Calculated properties

According to PBE, IrCoGeSi in P21, monoclinic (remark: without LO-TO splitting) has an ω_max(Γ) of 379 1/cm.
At the PBEsol level, Al2NP in R3m, rhombohedral (remark: without LO-TO splitting) shows an ω_max(Γ) of 640 1/cm.
At the PBEsol level, InCu3O2 in R-3m, rhombohedral (remark: without LO-TO splitting) shows an ω_max(Γ) of 600 1/cm.
According to MACE-MPA-0+D3(BJ) (machine-learned potential), Bi2Sb2S3Te3 in C2/m, monoclinic (remark: without LO-TO splitting) has an ω_max(Γ) of 241 1/cm.
According to PET-OMat-S (machine-learned potential), CoNiGe2Si2 in R3m, rhombohedral (remark: without LO-TO splitting) has an ω_max(Γ) of 327 1/cm.
At the PBEsol level, HfTiAg in I4mm, tetragonal (remark: without LO-TO splitting) shows an ω_max(Γ) of 248 1/cm.
According to MACE-MPA-0 (machine-learned potential), Sr2HfTiO6 in I4/m, tetragonal (remark: without LO-TO splitting) has an ω_max(Γ) of 795 1/cm.
At the PBE level, RuNiSi4 in P4/mmm (remark: without LO-TO splitting) shows an ω_max(Γ) of 377 1/cm.
At the MACE-MPA-0+D3(BJ) (machine-learned potential) level, CdZnCl4 in C2/m, monoclinic (remark: without LO-TO splitting) shows an ω_max(Γ) of 248 1/cm.
According to MACE-MPA-0+D3(BJ) (machine-learned potential), Cd4SSeTe2 in Cm, monoclinic (remark: without LO-TO splitting) has an ω_max(Γ) of 250 1/cm.
According to PET-MAD-S 1.6 (machine-learned potential), Hg2SSe in P3m1, trigonal (remark: without LO-TO splitting) has an ω_max(Γ) of 238 1/cm.
According to MACE-MPA-0 (machine-learned potential), RuIr6 in C2/m, monoclinic (remark: without LO-TO splitting) has an ω_max(Γ) of 182 1/cm.
At the MACE-MPA-0 (machine-learned potential) level, In2PSb in R3m, rhombohedral (remark: without LO-TO splitting) shows an ω_max(Γ) of 277 1/cm.
According to PBE+D3(BJ), InGaSSe in R3m (remark: without LO-TO splitting) has an ω_max(Γ) of 293 1/cm.
At the PET-MAD-S 1.6 (machine-learned potential) level, Hf6C5 in C2/m, monoclinic (remark: without LO-TO splitting) shows an ω_max(Γ) of 659 1/cm.
According to PET-MAD-S 1.6 (machine-learned potential), CdHgZn2S4 in Cm, monoclinic (remark: without LO-TO splitting) has an ω_max(Γ) of 327 1/cm.
At the PET-MAD-S 1.6 (machine-learned potential) level, In2CTe in R3m, rhombohedral (remark: without LO-TO splitting) shows an ω_max(Γ) of 531 1/cm.
According to MEAM (force field), MnFeNi2 in I-4m2, tetragonal (remark: without LO-TO splitting) has an ω_max(Γ) of 267 1/cm.
According to PBEsol+D3(BJ), Sr2F3Cl in R3m, rhombohedral (remark: without LO-TO splitting) has an ω_max(Γ) of 341 1/cm.
According to MACE-MPA-0 (machine-learned potential), Pd2GaSb in Pmn21, orthorhombic (remark: without LO-TO splitting) has an ω_max(Γ) of 175 1/cm.
At the EAM (force field) level, NiCuAl3 in P3m1, trigonal (remark: without LO-TO splitting) shows an ω_max(Γ) of 308 1/cm.
According to PET-OMat-S (machine-learned potential), Ta2W3Mo in Cmm2 (remark: without LO-TO splitting) has an ω_max(Γ) of 221 1/cm.
According to MACE-MPA-0 (machine-learned potential), CoAl2 in P2/m, monoclinic (remark: without LO-TO splitting) has an ω_max(Γ) of 405 1/cm.
At the AM05 level, YSc2N3 in I4/mmm, tetragonal (remark: without LO-TO splitting) shows an ω_max(Γ) of 590 1/cm.